With DFT-HSE06, we obtain for a (010)-oriented surface of strontium orthosilicate [Fddd] (d_slab = 10.2 Å) a surface formation energy of 1.09 J m-2.

With r2SCAN+rVV10, we obtain for the (001) surface of Co3PdNi [Cmcm] (8.1 Å film) (remark: doubtful: it includes the strain energy of another functional's geometry) a surface formation energy of 2.27 J m-2.

Calculations on the (0001) surface of ZrTi2Ni9 [R-3m] (12.5 Å film) with r2SCAN+SOC yield a surface formation energy of 2.48 J m-2.

With DFT-r2SCAN, we obtain for a (100)-oriented surface of Ag₄BaSb₂ [P4₂/mnm] (d_slab = 4.2 Å) a surface formation energy of 0.66 J m-2.

With r2SCAN-L, we obtain for a (010)-oriented surface of CuGe₂As₃ [Imm2] (d_slab = 5.9 Å) (remark: doubtful: it includes the strain energy of another functional's geometry) a surface formation energy of 0.61 J m-2.

With DFT-r2SCAN, we obtain for the (11-20) surface of CuHfNS [R-3m] (9.0 Å film) a surface formation energy of 1.13 J m-2.

With DFT-HSE06, we obtain for the (11-20) surface of Ti4CuAl3 [R3m] (4.3 Å film) (remark: doubtful: it includes the strain energy of another functional's geometry) a surface formation energy of 1.70 J m-2.

Calculations on a (110)-oriented surface of Ag₂PtBa₄ [C2/m] (d_slab = 9.0 Å) with MACE-MPA-0 (machine-learned potential) yield a surface formation energy of 0.37 J m-2.

Calculations on a (101̄0)-oriented surface of Ca₂SrO₃ [P3̄m1] (d_slab = 12.0 Å) with rigid-ion Morse (force field) yield a surface formation energy of 2.04 J m-2.

With WC, we obtain for a (100)-oriented surface of InAg₂Au₃ [Pmmn] (d_slab = 4.8 Å) (remark: doubtful: it includes the strain energy of another functional's geometry) a surface formation energy of 1.08 J m-2.

With DFT-HSE06, we obtain for a (112̄0)-oriented surface of Zn₂CdSTe₂ [P3m1] (d_slab = 4.2 Å) a surface formation energy of 0.23 J m-2.

With DFT-PBEsol, we obtain for a (101)-oriented surface of Zn₄PtY₅ [P4/mmm] (d_slab = 13.8 Å) a surface formation energy of 1.39 J m-2.

Calculations on a (010)-oriented surface of MoTi [Pmmn] (d_slab = 4.7 Å) with PET-OMAD-S (machine-learned potential) yield a surface formation energy of 2.66 J m-2.

Calculations on the (110) surface of AgCuIn2Bi2 [F222] (9.7 Å film) with r2SCAN+SOC (remark: doubtful: it includes the strain energy of another functional's geometry) yield a surface formation energy of 0.27 J m-2.

With DFT-HSE06, we obtain for a (100)-oriented surface of Sr₂As [I4/mmm] (d_slab = 11.9 Å) (remark: doubtful: it includes the strain energy of another functional's geometry) a surface formation energy of 0.46 J m-2.

Calculations on a (112̄0)-oriented surface of Ni₂PtCo₃ [P3m1] (d_slab = 5.1 Å) with DFT-PBEsol yield a surface formation energy of 2.46 J m-2.

With DFT-r2SCAN, we obtain for the (100) surface of SrIn8 [I4/mmm] (14.7 Å film) a surface formation energy of 0.38 J m-2.

Calculations on a (010)-oriented surface of Zn₂SnCs₂Te₄ [C2/m] (d_slab = 9.0 Å) with DFT (LDA) (remark: doubtful: it includes the strain energy of another functional's geometry) yield a surface formation energy of 0.32 J m-2.

With rMS-RPBEl, we obtain for a (001)-oriented surface of VLuO₃ [Pnma] (d_slab = 10.3 Å) (remark: doubtful: it includes the strain energy of another functional's geometry) a surface formation energy of 1.36 J m-2.

With DFT-r2SCAN, we obtain for a (112̄0)-oriented surface of PbZr₂C [P6₃/mmc] (d_slab = 5.1 Å) a surface formation energy of 1.84 J m-2.

Calculations on a (001)-oriented surface of Zn₂CuP₂O₈ [P1̄] (d_slab = 6.1 Å) with SevenNet-0 (machine-learned potential) yield a surface formation energy of 0.20 J m-2.

Calculations on a (001)-oriented surface of AlTi₂ [Pnma] (d_slab = 12.6 Å) with MS-B86bl (remark: doubtful: it includes the strain energy of another functional's geometry) yield a surface formation energy of 1.93 J m-2.

With AM05, we obtain for a (112̄0)-oriented surface of NiLaSi₂ [R3̄m] (d_slab = 3.9 Å) (remark: doubtful: it includes the strain energy of another functional's geometry) a surface formation energy of 1.56 J m-2.

With SG4, we obtain for a (112̄0)-oriented surface of beta-strontium cyanamide (d_slab = 7.9 Å) (remark: doubtful: it includes the strain energy of another functional's geometry) a surface formation energy of 0.54 J m-2.

With DFT-PBEsol, we obtain for a (110)-oriented surface of Sn₂InZr [P4/mmm] (d_slab = 5.5 Å) a surface formation energy of 0.77 J m-2.

Calculations on the (010) surface of Ba2ZnNAs [P21/m] (6.2 Å film) with DFT-PBEsol yield a surface formation energy of 0.88 J m-2.

With PET-OMat-S (machine-learned potential), we obtain for the (101) surface of CsRh2As2 [I4/mmm] (7.7 Å film) a surface formation energy of 0.65 J m-2.

With r2SCAN+D3(BJ), we obtain for the (100) surface of LiCdPSe4 [I-4] (9.3 Å film) a surface formation energy of 0.38 J m-2.

With r2SCAN+D3(BJ)+SOC, we obtain for a (110)-oriented surface of Rh₂ZrHf₃ [P4/mmm] (d_slab = 6.9 Å) (remark: doubtful: it includes the strain energy of another functional's geometry) a surface formation energy of 2.06 J m-2.

Calculations on a (010)-oriented surface of Ag₂TeS₃ [Cc] (d_slab = 17.0 Å) with vdW-DF2 (remark: doubtful: it includes the strain energy of another functional's geometry) yield a surface formation energy of 0.32 J m-2.

With DFT-r2SCAN, we obtain for a (100)-oriented surface of AlCu₂Ni [I4̄m2] (d_slab = 7.2 Å) a surface formation energy of 1.92 J m-2.

With DFT-HSE06, we obtain for a (100)-oriented surface of rhodium(III) oxide [Pbcn] (d_slab = 7.2 Å) a surface formation energy of 1.42 J m-2.